First-principles data

[HSE06] Hf2Ni2Sn [P42/mnm], (100) surface, 14.0 Å film: density of states N(E) averaged over approximately E_F ± 0.4 eV = 0.428 states/eV per atom
[r²SCAN] tetragonal PdCuZn2 [#123], neutral Va_Pd defect, 32-atom simulation cell: average outward relaxation of the first-neighbor shell around the defect = -0.040 Å, largest host-atom relaxation distance = 0.060 Å
[PBEsol] tetragonal RuIr3 [#123], Pd_Ir defect (next to 8 Ir and 4 Ru), 1 out of 24: density of states N(E) averaged over approximately E_F ± 0.4 eV = 0.920 states/eV per atom
[r2SCAN+SOC] orthorhombic PdAl3 [#62], Ge_Al defect (9-fold site), 1 out of 24 (remark: doubtful: it includes the strain energy of another functional's geometry): substitution energy E_sub = 0.7 eV
[PBEsol] triclinic CsSe3 [#2]: volume per atom = 34 Å3/atom
[r2SCAN-L] cubic ScZr3O [#221]: density of states N(E) averaged over approximately E_F ± 0.4 eV = 0.947 states/eV per atom
[r²SCAN] CoAl6Si2 [P31m], Ni substituting for Si, 1 in 12 (remark: doubtful): substitution energy E_sub = -1.3 eV
[LDA] monoclinic CsVS2 [#15], (100)-oriented surface, slab thickness = 10.2 Å: net magnetization = 0.1 μ_B/atom
[r²SCAN] cubic MnAl [#221], W_Al defect, with 6.25% tungsten: unit cell dimension a = 3.039 Å, mean dopant–neighbour distance over the 8 closest atoms = 2.644 Å, ΔV_atom/V_atom = 1.236 %
[PBEsol] orthorhombic Ca2Pt3PdSi4 [#21], Ge_Si defect (site 2 of 3), 1 out of 12: density of states N(E) averaged over approximately E_F ± 0.4 eV = 0.448 states/eV per atom
[PBEsol] tetragonal FeCoPdNi [#99], (110)-oriented surface, slab thickness = 5.4 Å: ⟨d_NN⟩ = 2.444 Å, film thickness measured between the outermost atomic centers = 3.882 Å, minimum interatomic distance = 2.369 Å
[PBEsol] orthorhombic Ca3MgO4 [#47], N_O defect (site 2 of 3), 1 out of 16: total magnetic moment per cell = 1 Bohr magnetons, largest atomic spin magnetic moment = 0.737 Bohr magnetons